Computed values

Q: What does r2SCAN meta-GGA give for a Cu_Pd center in intermetallic FePd2Ni7 (P2/m) (1-in-6 replacement)?
A: The unit-cell edge length a is 6.198 Å, the b-axis lattice constant is 2.563 Å, the c-axis lattice parameter is 7.510 Å, the average distance from the dopant site to its 12 nearest neighbors is 2.555 Å and the change in average atomic volume is -1.232 %.

Task: estimate the r2SCAN meta-GGA result for Ga2Al2B3P7 (Cm).
Answer: unit-cell edge length a 6.202 Å, b-axis lattice constant 3.581 Å and c-axis lattice parameter 20.95 Å

Task: estimate the r2SCAN+D3(BJ) result for HfZrTa2Se8 (C2/m).
Answer: unit-cell edge length a 13.96 Å, b-axis lattice constant 3.607 Å, c-axis lattice parameter 12.57 Å, calculated density 7.435 g/cc, mean NN distance 2.606 Å and lattice angle β of the conventional cell 116.9 deg

Q: What does r2SCAN meta-GGA give for Zr substituting for Nb (site 3 of 3) in Nb5Ru6Pt (C2/m) (1 in 10)?
A: The unit-cell edge length a is 8.042 Å, the b-axis lattice constant is 12.86 Å, the c-axis lattice parameter is 4.317 Å, the average distance from the dopant site to its 8 nearest neighbors is 2.741 Å and the change in average atomic volume is 0.729 %.

Task: estimate the r2SCAN meta-GGA result for La3ScZn4 (P4/mmm).
Answer: unit-cell edge length a 3.580 Å and c-axis lattice parameter 15.10 Å

Q: What does HSE06 hybrid DFT give for Ga3BN3P (P3m1)?
A: The unit-cell edge length a is 3.182 Å, the c-axis lattice parameter is 10.54 Å, the calculated density is 5.260 g/cc, the mean NN distance is 1.859 Å and the smallest interatomic separation is 1.584 Å.

Q: What does DFT (PBEsol) give for intermetallic V2MoCo (Fm-3m)?
A: The unit-cell edge length a is 5.883 Å.

Task: estimate the r2SCAN meta-GGA result for Sb substituting for Bi in In2PBi (I-42d) (1 in 8).
Answer: unit-cell edge length a 6.389 Å, c-axis lattice parameter 12.30 Å, average distance from the dopant site to its 4 nearest neighbors 2.851 Å and change in average atomic volume -0.526 %

Task: estimate the r2SCAN meta-GGA result for a Ti_In center (6-fold site) in brownmillerite Sr2In2O5 (1-in-8 replacement).
Answer: unit-cell edge length a 16.04 Å, b-axis lattice constant 5.968 Å, c-axis lattice parameter 5.768 Å, average distance from the dopant site to its 6 nearest neighbors 1.991 Å and change in average atomic volume -1.709 %

Q: What does DFT (PBEsol) give for As substituting for In in In (I4/mmm) (1 in 32) (remark: doubtful: the k-mesh, or the interpolation on it, may be too coarse)?
A: The unit-cell edge length a is 3.189 Å and the c-axis lattice parameter is 4.982 Å.

Q: What does DFT (PBEsol) give for Mn substituting for Ti in Sn2TiO4 (P42/mbc) (1 in 4)?
A: The unit-cell edge length a is 8.420 Å, the c-axis lattice parameter is 5.871 Å, the average distance from the dopant site to its 6 nearest neighbors is 1.917 Å and the change in average atomic volume is -2.088 %.

Task: estimate the r2SCAN meta-GGA result for calcium yttrium scandium selenide (CaYSc2Se4) (P2/m).
Answer: unit-cell edge length a 6.909 Å, b-axis lattice constant 3.977 Å and c-axis lattice parameter 6.913 Å

Task: estimate the HSE06 hybrid DFT result for Sn3PtS6Te2 (Cm).
Answer: unit-cell edge length a 12.72 Å, b-axis lattice constant 7.820 Å and c-axis lattice parameter 7.374 Å

Task: estimate the r2SCAN meta-GGA result for a Cl_Te center (site 2 of 2) in Cd3Zn3S4Te2 (P3m1) (1-in-8 replacement).
Answer: unit-cell edge length a 4.156 Å, c-axis lattice parameter 20.41 Å, average distance from the dopant site to its 4 nearest neighbors 2.721 Å and change in average atomic volume 0.220 %

Q: What does HSE06 hybrid DFT give for a nanosheet of In3Ga3STe5?
A: The unit-cell edge length a is 4.131 Å, the b-axis lattice constant is 24.18 Å and the vertical distance between the top and bottom atoms is 5.460 Å.

Task: estimate the r2SCAN meta-GGA result for intermetallic La4RuCu3 (Pmm2).
Answer: unit-cell edge length a 4.048 Å, b-axis lattice constant 4.655 Å, c-axis lattice parameter 10.48 Å, calculated density 7.124 g/cc, mean NN distance 2.775 Å and mean nearest-neighbour (NN) distance of copper for a coordination number of 2 2.738 Å